First-principles data

Calculations on a (110) surface slab of BaPdGa (approximately 10 Å thick, indexed in the ordered unit cell, with Ca on the outermost Ba sites) with DFT (PBEsol) yield a mean distance to the nearest neighbour of 2.636 Å, a height between the outermost atoms of 8.065 Å and a distance from a replaced site to the nearest atom of the rest of the film of 2.720 Å.

Calculations on a (110) film of Ti4RhAg (about 8 Å thick, with Cu for the outermost Rh) with DFT (PBEsol) yield a mean distance to the nearest neighbour of 2.650 Å, a height between the outermost atoms of 6.296 Å and a distance from a replaced site to the nearest atom of the rest of the film of 2.565 Å.

With r2SCAN meta-GGA, we obtain for the (11-20) Ba<sub>2</sub>Pd<sub>6</sub>GeAs surface (space group #166) (13.3 Å slab) a mean distance to the nearest neighbour of 2.606 Å, a distance between the film's outermost nuclei of 12.48 Å and a shortest distance between two atoms of 2.440 Å.

With r2SCAN meta-GGA, we obtain for the (110) MgTaNi<sub>2</sub> surface (space group #123) (8.7 Å slab) a mean distance to the nearest neighbour of 2.486 Å, a distance between the film's outermost nuclei of 6.580 Å and a shortest distance between two atoms of 2.388 Å.